Compound & Symmetry & Case & Theory & Remark & Result \\
\hline
amorphous In-Ga-Zn oxide (In:Ga:Zn = 1:2:1) & - & O atom (bonded to 1 In and 2 Ga; 2.71 Å from the defect) at an O vacancy holding one H (charge -1; as H on metal; the missing O was bonded to 1 In and 2 Ga; nearest metals Ga at 1.7 Å, Ga at 2.1 Å, Ga at 2.5 Å, In at 3.2 Å and In at 3.4 Å) & HSE06 on r2SCAN geometries & such values missed their lab check; a learned potential made the glass; metals trap two of the electrons, and in HSE06 such forms are almost never as stable as charge +1; includes a lasting rearrangement of the glass & ¹⁷O quadrupole coupling C_Q (eQV_zz/h) 5.86 MHz \\
isolated slab with 6 metal-atom layers built from bulk ferroelectric Pca21 ZrO$_2$ in the (010) orientation & - & polar axis c, 2×1 cell, bare, doped with 2 N for O and 1 O vacancy per 54 Å² cell, dopants in the outermost cation layer & r2SCAN on r2SCAN+rVV10 geometries & the same calculation in r2SCAN+rVV10 missed its lab check; includes a rearrangement of a face with the dopants in the middle & ΔE$_{seg}$ referenced to the centre of the slab (negative favours segregation) -0.058 eV per N \\
hafnium monocarbide & No. 225 & Ni diffusion by exchange with a vacancy, on Hf's site, paired with a vacancy of Hf & HSE06 on r2SCAN geometries & not checked against measurements; a lower path may be missing; a hybrid on so coarse a k-mesh is unreliable in a metal; activation energies built on it missed their lab check & 3D migration barrier 5.64 eV \\
hydroxylated m-HfO$_2$($\bar{1}$11) (2.3 terminal OH and 2.3 μ-OH per nm²) & - & band of the O-H stretch of hydrogen-bonded OH bonded to two Hf (the lower in wavenumber of 2 such; one mode per cell) at the reacting site before the step O-H* + O-MoO2Cl* → (O)2MoO2* + HCl (earlier: MoO2Cl2 binds at O-H and loses Cl as HCl), 1.3 nm² cell & r2SCAN+rVV10 & other bonds also changed, which the equation doesn't show & d$_{avg}$ of the bonds involved in the stretching mode 0.990 Å; longitudinal Cartesian force constant between the bonded atoms 36.7 eV/Å²; hydrogen-bonding distance r(H···O) 1.78 Å \\
interstitial H in amorphous In-Si oxide (In:Si = 5:1) & - & mean over sites & DD-PBE0 & a learned potential made the glass; not checked against measurements; some of its traps are shallow in r2SCAN, and may ionise in a larger cell & energy of a hydroxyl with two nearby trapped electrons relative to the hydride in charge state -1 -0.71 eV \\
Sc(Me-amd)Cp2 adsorbed on Al/Sc-terminated Al3Sc(111) precovered with 15.3 Al per nm² & - & 2.03 nm² cell, Me-amd: N,N'-dimethylacetamidinate & RPBE//rev-vdW-DF2 & the same calculation in rev-vdW-DF2 missed its lab check on clean surfaces; the surface itself rearranges; the layer rearranges into a higher form than its reference, and a lower one may exist; the clean surface was searched harder than the layer & shift in adsorption energy vs. the clean surface (positive if weaker) 0.18 eV \\
amorphous Ga-Zn-O with Ga:Zn = 1:1 & - & Zn atom (bonded to 4 O; 3.61 Å from the defect) at an O vacancy (charge 0; the missing O was bonded to 1 Ga and 2 Zn; nearest metals Ga at 1.5 Å, Zn at 1.6 Å, Zn at 1.7 Å, Zn at 3.5 Å and Zn at 3.6 Å) & HSE06 on r2SCAN geometries & such values missed their lab check; a learned potential made the glass & ⁶⁷Zn quadrupolar coupling constant C_Q 24.1 MHz \\
gas-phase dissociation TaCl3(OiPr)2⁻ → TaCl3(OiPr)⁻ + OiPr & - & - & ωB97M-V//ωB97X-D3(BJ) & not checked against measurements; spin-contaminated & D(0 K) 4.35 eV \\
the gas-phase abstraction Al(CH3)2Cl + CF3 → Al(CH2)(CH3)Cl + CHF3 & - & - & ωB97X-D3(BJ) & - & S(TS) − S(separated reactants) at 298 K and 1 bar on the doublet spin surface -163.6 J/(mol K); ΔZPE‡ (doublet, relative to separated reactants) -9.1 kJ/mol \\
gas-phase ligand exchange between GeCl(CH$_3$)$_3$ and Al(CH$_3$)$_3$ to form Ge(CH$_3$)$_4$ and Al(CH$_3$)$_2$Cl & - & - & ωB97M-V//ωB97X-D3(BJ) & - & Eckart tunneling correction factor for the highest transition state at 100 °C 1; Eckart tunneling correction factor for the highest transition state at 200 °C 1; Eckart tunneling correction factor for the highest transition state at 300 °C 1; Eckart tunneling correction factor for the highest transition state at 400 °C 1 \\
VOCl$_3$ + CH$_3$OH → VO(CH$_3$O)Cl$_2$ + HCl (gas-phase protonolysis) & - & - & PBE0-D3(BJ)//ωB97X-D3(BJ) & the same calculation in ωB97M-V missed its lab check on activation energies & ΔH‡ (298 K, singlet path, vs. separated reactants) 29.5 kJ/mol \\
an extra Sn atom in amorphous silicon oxycarbide with 9% C and no H & - & charge +1, Fermi level at mid-gap, mean over cells' lowest sites & r2SCAN meta-GGA & not checked against measurements; the glass is a bond-switching model; the glass settled further in some cells & solution energy relative to bulk Sn 2.20 eV; dissolution energy with respect to a free Sn atom -0.93 eV \\
the gas-phase ligand exchange WH2Cl3 + AlH3 → WH3Cl2 + AlH2Cl & - & - & ωB97M-V//ωB97X-D3(BJ) & not checked against measurements; a structure keeps a stray imaginary mode; strong spin-orbit coupling is left out & ΔH$_r$(T = 298 K) -61.4 kJ/mol; free enthalpy of reaction Δ$_r$G at 100 °C and 1 bar -63.5 kJ/mol; free enthalpy of reaction Δ$_r$G at 200 °C and 1 bar -64.6 kJ/mol; free enthalpy of reaction Δ$_r$G at 300 °C and 1 bar -65.8 kJ/mol; free enthalpy of reaction Δ$_r$G at 400 °C and 1 bar -67.1 kJ/mol \\
cobalt & No. 225 & isolated 2.94 nm thick (100) slab, 17 atomic layers, 300 K, current along [011] & DFT (PBEsol) & not checked against measurements; a lower magnetic state may have been missed & ballistic electrical conductance per unit transverse length 54.9 G₀/nm; Sharvin conductance per unit cross section G$_{Sh}$/A 1.44 ×10¹⁵ S/m²; ratio of ballistic conductance per cross-sectional area to that of the bulk 0.869; conductivity ratio σ/σ$_{bulk}$ assuming equal, constant relaxation times 0.837; G↑/(G↑ + G↓) in the ballistic limit (↑ = majority spin) 36 % \\
the aqueous cleavage of the Si-Ge bond of SiH2(OH)-GeH3 (a cluster model of SiGe) by NH2O⁻ & - & 3 further explicit waters, etchant at 1 mol/L, associative path & r2SCAN-D4/SMD//B3LYP-D4 & this method missed its lab check & ΔG$_{PC}$ relative to isolated reactants (T = 25 °C) -92.4 kJ/mol \\
SiO$_2$(101) (α-cristobalite, 4.9 single silanols/nm²) & - & reaction O-Ti(C5H5)(NMe2)2* + H2O → O-Ti(C5H5)(NMe2)(OH)* + HNMe2 (co-reactant's ligand exchange; following O-H* + TiCp(NMe2)3 → O-Ti(C5H5)(NMe2)2* + HNMe2; the grafted Ti is bonded to one O of the surface), 1.63 nm² cell & RPBE//r2SCAN+rVV10 & r2SCAN+rVV10 missed its lab check on barriers; a higher saddle may lie on the way; a lower path may exist & transition-state energy above the adsorbed reactants 1.19 eV; transition state energy E$_{TS}$ referenced to the non-interacting reactants 0.85 eV; back-reaction barrier from the surface-bound products 0.91 eV \\